Simulation summary

Fe6CoPt2Ni3 (space group P4mm); vdW-DF2; near-Fermi-level density of states (DOS, window half-width ≈ 0.4 eV): 1.001 states/eV per atom; spin polarization near the Fermi level: -37.52 %; highest spin magnetic moment among all atomic sites: 2.623 μ_B
Au₂InO₄ (space group I4₁/a), lattice fixed to that of Cu₂InO₄; GGA-PBEsol (remark: doubtful: the average over energy may be far from the value at the Fermi level itself, and can even change the other way); near-Fermi-level density of states (DOS, window half-width ≈ 0.4 eV): 0.409 states/eV per atom
La4Bi3Te (space group P2/c), +1% biaxial strain in the (100) plane; r²SCAN; near-Fermi-level density of states (DOS, window half-width ≈ 0.4 eV): 0.358 states/eV per atom; strain energy: 1.738 meV per atom; mean in-plane stress (negative in compression): 0.760 GPa
SbSc₄Te₃ (space group Pmmm); MS-B86bl; near-Fermi-level density of states (DOS, window half-width ≈ 0.4 eV): 0.612 states/eV per atom
C₁₂H₈Br₂AuN₄ (space group P1̄), P = 5 GPa; rVV10 (remark: doubtful: the average over energy may be far from the value at the Fermi level itself, and can even change the other way); near-Fermi-level density of states (DOS, window half-width ≈ 0.4 eV): 0.104 states/eV per atom
Al₃CoCu₈Ti₄ (space group P4/mmm), P = 16 GPa; LDA; near-Fermi-level density of states (DOS, window half-width ≈ 0.4 eV): 0.839 states/eV per atom; spin polarization near the Fermi level: -8.31 %; highest spin magnetic moment among all atomic sites: 0.654 μ_B
Ag₉NiTa₂ (space group P4/mmm), lattice fixed to that of Ta₂Pt₉Ni; r²SCAN; near-Fermi-level density of states (DOS, window half-width ≈ 0.4 eV): 0.775 states/eV per atom; spin polarization near the Fermi level: 0.01 %
HfMo₂PtSe₈ (space group P2/m), P = 2 GPa; rev-vdW-DF2; near-Fermi-level density of states (DOS, window half-width ≈ 0.4 eV): 0.630 states/eV per atom
Ga₆NSb₅ (space group P3m1); HSE; near-Fermi-level density of states (DOS, window half-width ≈ 0.4 eV): 0.082 states/eV per atom
AlC₂Ti₃ MAX phase, sheared by +3% between the [11̄00] and [0001] axes; r²SCAN; near-Fermi-level density of states (DOS, window half-width ≈ 0.4 eV): 0.299 states/eV per atom; strain energy: 4.557 meV per atom; σ_shear: 3.839 GPa
Hf₃Rh₆Y₂Zr (space group I4mm); v2-sregTM; near-Fermi-level density of states (DOS, window half-width ≈ 0.4 eV): 0.755 states/eV per atom
Ge₃NiY₂ (space group P6/mmm), (112̄0) plane strained biaxially by +1.5%; r²SCAN; near-Fermi-level density of states (DOS, window half-width ≈ 0.4 eV): 0.358 states/eV per atom; strain energy: 4.993 meV per atom; mean in-plane stress (negative in compression): 2.782 GPa
Ag₃Al₄Ni₆Rh₃ (space group Cm); HSE; near-Fermi-level density of states (DOS, window half-width ≈ 0.4 eV): 0.466 states/eV per atom
Ag₃NbPdPt (space group Pm), ordered Amm2 structure; LDA; near-Fermi-level density of states (DOS, window half-width ≈ 0.4 eV): 0.582 states/eV per atom
AgAl₃NiPtZr₃ (space group P6̄); r2SCAN-L; near-Fermi-level density of states (DOS, window half-width ≈ 0.4 eV): 0.590 states/eV per atom
Ir₁₀MoV (space group Imm2); optB88-vdW; near-Fermi-level density of states (DOS, window half-width ≈ 0.4 eV): 0.863 states/eV per atom
CaCu₄Mg₂Sr (space group P4/mmm), under uniaxial strain of +1% in the [100] direction; GGA-PBEsol; near-Fermi-level density of states (DOS, window half-width ≈ 0.4 eV): 0.429 states/eV per atom; strain energy: 0.182 meV per atom; axial stress under uniaxial loading (tensile positive): 0.385 GPa
SSe₇Sn₃Ta (space group P3m1), (0001) plane strained biaxially by -1%; HSE06+D3(BJ); near-Fermi-level density of states (DOS, window half-width ≈ 0.4 eV): 0.152 states/eV per atom; strain energy: 2.358 meV per atom; mean in-plane stress (negative in compression): -1.643 GPa
UMo6S8 (space group R-3), +3% biaxial strain in the (10-10) plane, other dimensions held; PBEsol+D3(BJ)-ATM; near-Fermi-level density of states (DOS, window half-width ≈ 0.4 eV): 0.602 states/eV per atom; spin polarization near the Fermi level: 65.17 %
N₃Nb₂V (space group Cm); GGA-PBEsol; near-Fermi-level density of states (DOS, window half-width ≈ 0.4 eV): 0.297 states/eV per atom
IrCoPbO6 (space group P-31m); GGA-PBEsol; near-Fermi-level density of states (DOS, window half-width ≈ 0.4 eV): 0.685 states/eV per atom; spin polarization near the Fermi level: -15.15 %; highest spin magnetic moment among all atomic sites: 0.467 μ_B
GeNi₆Ru₂Si₃ (space group Pm), (100) plane strained biaxially by +1%; r²SCAN; near-Fermi-level density of states (DOS, window half-width ≈ 0.4 eV): 0.591 states/eV per atom; strain energy: 2.134 meV per atom; mean in-plane stress (negative in compression): 2.807 GPa
Ga₂Y₃Zn (space group I4/mmm), (001) plane strained biaxially by +3%; vdW-DF-cx; near-Fermi-level density of states (DOS, window half-width ≈ 0.4 eV): 0.642 states/eV per atom
Au₂H₈Sn (space group P1̄); rev-vdW-DF2; near-Fermi-level density of states (DOS, window half-width ≈ 0.4 eV): 0.057 states/eV per atom
Co₃Ni₂RuSi₄ (space group Pmm2); GGA-PBEsol; near-Fermi-level density of states (DOS, window half-width ≈ 0.4 eV): 0.613 states/eV per atom; total energy with respect to the P2/m-ordered phase: -10.98 meV per atom
W5AlN6 (space group P3m1); r²SCAN; near-Fermi-level density of states (DOS, window half-width ≈ 0.4 eV): 0.540 states/eV per atom; GH: 78.69 GPa; Hill Young's modulus EH: 216.9 GPa; elastic tensor component C11: 363.0 GPa; elastic tensor component C12: 234.6 GPa; elastic tensor component C13: 226.1 GPa
Pb₃Sc₅ (space group P6₃/mcm); TPSS; near-Fermi-level density of states (DOS, window half-width ≈ 0.4 eV): 0.773 states/eV per atom
In₃Pd₁₂Sn (space group P4/mmm), lattice fixed to that of Ag₁₂In₃Sn; HSEsol; near-Fermi-level density of states (DOS, window half-width ≈ 0.4 eV): 0.514 states/eV per atom
ordered Sn₀.₅Ge₀.₅Pb₂ (space group P3̄m1), P = 2 GPa; HSE; near-Fermi-level density of states (DOS, window half-width ≈ 0.4 eV): 0.188 states/eV per atom
C₅SeTi₆ (space group C2/m); mBEEF; near-Fermi-level density of states (DOS, window half-width ≈ 0.4 eV): 0.299 states/eV per atom
Nb3VAu2 (space group P1); LDA; near-Fermi-level density of states (DOS, window half-width ≈ 0.4 eV): 0.748 states/eV per atom
GePb₇Sn₈ (space group P4̄); r²SCAN; near-Fermi-level density of states (DOS, window half-width ≈ 0.4 eV): 0.169 states/eV per atom